Calculated properties

Q: What does optB88-vdW//r²SCAN+rVV10 give for the reaction O-H* + Hf(NMe2)4 → O-Hf(NMe2)3* + HNMe2 (Hf(NMe2)4 = tetrakis(dimethylamido)hafnium) at a full inhibitor layer of butyl(dimethylamino)dimethylsilane (bound by SiMe2(nBu)(NMe2) + H* → SiC6H15* + C2H7N; 2.5 per nm²), less one molecule per cell, on a-HfO2 with a surface OH coverage of 6.7 per nm² (1.19 nm² cell) (remark: not checked against measurements; one patch of a glass that a learned potential made)?
A: The transition-state energy relative to the separated reactants is -0.77 eV, the activation energy from the adsorbed state is 0.06 eV, the transition-state destabilization by the inhibitor (positive if raised), inhibited minus uninhibited surface at their respective best sites is 1.25 eV, the ΔE, separated reactants → adsorbed products is -1.60 eV and the ΔEr for non-interacting reactants going to non-interacting products is -1.35 eV.